Formula & Symmetry & System & Method & Remark & Highest optical phonon frequency at Γ [1/cm] \\
\hline
monoclinic RhTeS2 & #12 & +0.8% biaxial strain parallel to (001) & HSE06 & without LO-TO splitting & 370 \\